{"formula": "Hf2AlSi2", "sg": "Immm, no. 71", "case": "dilute limit of P doping", "xc": "r²SCAN", "remark": "it replaces Si; with a chemical potential of 0.0 eV for the replaced atom", "heat of solution from its element [eV]": -0.13}
{"formula": "D022 TiAl3", "case": "dilute limit of Zn doping", "xc": "r²SCAN", "remark": "it replaces Al; with a chemical potential of -0.31 eV for the replaced atom", "heat of solution from its element [eV]": 0.22}
{"formula": "ZrPtSi", "sg": "Pnma", "case": "dilute Sb solute", "xc": "r²SCAN", "remark": "it replaces Si; with a chemical potential of -1.29 eV for the replaced atom", "heat of solution from its element [eV]": 0.31}
{"formula": "Y3Cu4Ge4", "sg": "Immm", "case": "dilute P solute", "xc": "r²SCAN", "remark": "it replaces Ge; with a chemical potential of -0.69 eV for the replaced atom", "heat of solution from its element [eV]": -1.46}
{"formula": "CsCl-type NiAl", "case": "dilute limit of Y doping", "xc": "r²SCAN", "remark": "it replaces Al; with a chemical potential of -1.14 eV for the replaced atom", "heat of solution from its element [eV]": 1.08}
{"formula": "ZrSiSe", "sg": "P4/nmm, no. 129", "case": "dilute limit of Ga doping", "xc": "r²SCAN", "remark": "it replaces Si; with a chemical potential of -0.46 eV for the replaced atom", "heat of solution from its element [eV]": -0.17}
{"formula": "Mn3Sn2", "sg": "Pnma, no. 62", "case": "dilute limit of Ca doping", "xc": "r²SCAN", "remark": "it replaces Mn; with a chemical potential of -0.1 eV for the replaced atom", "heat of solution from its element [eV]": 0.35}
{"formula": "ε-Ag3Sn", "case": "dilute limit of Si doping", "xc": "r²SCAN", "remark": "it replaces Sn; with a chemical potential of 0.0 eV for the replaced atom", "heat of solution from its element [eV]": 0.89}
{"formula": "Sc2RuAl3", "sg": "P63/mmc", "case": "dilute Cu solute", "xc": "r²SCAN", "remark": "it replaces Ru; with a chemical potential of -1.65 eV for the replaced atom", "heat of solution from its element [eV]": -0.66}
{"formula": "BaIn4", "sg": "I4/mmm, no. 139", "case": "dilute limit of Sn doping", "xc": "r²SCAN", "remark": "it replaces In; with a chemical potential of -0.3 eV for the replaced atom", "heat of solution from its element [eV]": -0.11}
{"formula": "AlB2", "sg": "P6/mmm, no. 191", "case": "dilute limit of Si doping", "xc": "r²SCAN", "remark": "it replaces Al; with a chemical potential of 0.0 eV for the replaced atom", "heat of solution from its element [eV]": 2.22}
{"formula": "CsCl-type ScAl", "case": "dilute limit of Au doping", "xc": "r²SCAN", "remark": "it replaces Al; with a chemical potential of -0.76 eV for the replaced atom", "heat of solution from its element [eV]": -1.23}
{"formula": "Ba4Rh3NbO12", "sg": "R-3m, no. 166", "case": "dilute limit of Al doping", "xc": "r²SCAN", "remark": "it replaces Rh; with a chemical potential of -1.62 eV for the replaced atom", "heat of solution from its element [eV]": -7.05}
{"formula": "omega-Zr", "case": "dilute limit of Cu doping", "xc": "r²SCAN", "remark": "it replaces Zr", "heat of solution from its element [eV]": 0.55, "heat of solution at saturation [eV]": 0.94, "change of volume [Å³ per solute atom]": -9.6}
{"formula": "AlTi3N4", "sg": "Pm-3m", "case": "dilute Cu solute", "xc": "r²SCAN", "remark": "it replaces Al; with a chemical potential of -2.23 eV for the replaced atom", "heat of solution from its element [eV]": -1.29}
{"formula": "L21 Co2MnSi", "case": "dilute limit of Au doping", "xc": "r²SCAN", "remark": "it replaces Co; with a chemical potential of -0.57 eV for the replaced atom", "heat of solution from its element [eV]": 1.10}